DFT results

Crystal & Space group & System & Theory & Remark & Result \\
\hline
ScZr4In & Cmmm & - & HSE12s+SOC & - & computed E$_{gap}$ 0.00 eV \\
Co$_2$Cu$_4$Al & R3m & - & PET-OMat-S (machine-learned potential) & - & bulk modulus B 142 GPa \\
GaIn$_3$N$_3$As & P3m1 & - & SevenNet-l3i5 (machine-learned potential) & - & bulk modulus B 87 GPa \\
PtCu$_6$Ge & P$\bar{6}$m2 & - & DFT-PBEsol & - & formation energy from the elements -0.09 eV atom⁻¹ \\
Fe$_2$Sb$_3$ & R$\bar{3}$c & -1.5% isotropic strain within the (0001) plane & rVV10 & - & total magnetic moment per atom 0.26 μB/atom \\
IrAsS & Pmn2$_1$ & - & HSE06+BSE & - & median ħω of optical transitions 4.528 eV \\
Hg$_4$Zn$_2$S$_3$Te$_3$ & P3m1 & under 1.5 GPa pressure & Stillinger-Weber (force field) & - & average volume per atom 26.7 Å^3/atom \\
Ni$_2$Pd$_5$ & C2/m & - & EAM (force field) & - & lowest ω$_{opt}$(Γ) (< 0 if imaginary) 97.34 1/cm \\
Ti$_2$Rh$_2$Co$_2$ZnAl & P$\bar{4}$m2 & - & DFT-r2SCAN & - & density ρ 8.178 g/cm³; average nearest-neighbour interatomic distance 2.558 Å; cell parameter a 4.186 Å; cell length c 5.929 Å; average distance from the Rh site to its 8 nearest neighbors 2.565 Å \\
Rb3VSeTe3 & R3m & - & PET-OMat-S (machine-learned potential) & - & bulk modulus B 12 GPa \\
Ruddlesden–Popper Sr$_3$Ti$_2$O$_7$ & I4/mmm & -4.5% isotropic strain within the (110) plane & PET-OMat-S+D3(BJ) (machine-learned potential) & - & strain energy E$_s$ 55.79 meV atom⁻¹; average in-plane normal stress (+ tensile, − compressive) -16.55 GPa \\
RhFe3 & Pmmn & - & DFT-PBEsol & doubtful & average volume per atom 11.1 Å^3/atom \\
In2Ga2P3As & Pm & - & r2SCAN+rVV10 & - & m$_h$* (harmonic average over directions) 0.170 m₀ \\
In$_2$Ga$_5$P$_7$ & R3m & - & DFT-PBEsol & - & effective mass of electrons 0.16 m₀ \\
CdZn4S2Se3 & R3m & - & M05 & - & computed E$_{gap}$ 3.32 eV \\
Pb$_7$SnS$_6$Se$_2$ & P2/m & +1.5% isotropic strain within the (100) plane & DFT-PBEsol & - & average volume per atom 26.5 Å^3/atom \\